Simulation summary

Within DFT-LDA, ordered Ba0.25Ca0.75Te [P4/mmm, #123] is found to have a bulk modulus B0 of 41 GPa.